Simulation summary

compound & space group & system & method & result \\
\hline
VGa & Cmcm & +1.5% biaxial strain in the (001) plane, other dimensions held & HSE06 hybrid DFT & density of states within about 0.2 eV of the Fermi level 0.248 states/eV per atom; mean Fermi velocity 4.517 10⁵ m/s \\
MoHfS2Te2 & P3m1 & - & HSE06 hybrid DFT & density of states within about 0.2 eV of the Fermi level 0.199 states/eV per atom \\
Co2YSiSb & I4mm & - & WC & density of states within about 0.2 eV of the Fermi level 0.602 states/eV per atom; spin polarisation near the Fermi level 24.92 %; largest spin moment on one atom 0.573 μB \\
Al5CoY & P4/mmm & +3% uniaxial strain along [100], other dimensions held & r2SCAN meta-GGA & density of states within about 0.2 eV of the Fermi level 0.265 states/eV per atom; energy relative to the unstrained cell 9.622 meV/atom; uniaxial stress, positive in tension 5.938 GPa \\
anti-rutile Ti2N & - & -0.75% uniaxial strain along [110] & HSE06 hybrid DFT & density of states within about 0.2 eV of the Fermi level 0.348 states/eV per atom; energy relative to the unstrained cell 0.837 meV/atom; uniaxial stress, positive in tension -3.067 GPa \\
AlCuV & I4mm & - & WC & density of states within about 0.2 eV of the Fermi level 0.536 states/eV per atom; mean Fermi velocity 3.321 10⁵ m/s \\
PtVS3Te & P3m1 & - & DFT-LDA & density of states within about 0.2 eV of the Fermi level 0.499 states/eV per atom; spin polarisation near the Fermi level 28.42 %; largest spin moment on one atom 0.933 μB \\
LaPd4Zn & Cmmm & - & DFT (PBEsol) & density of states within about 0.2 eV of the Fermi level 0.390 states/eV per atom \\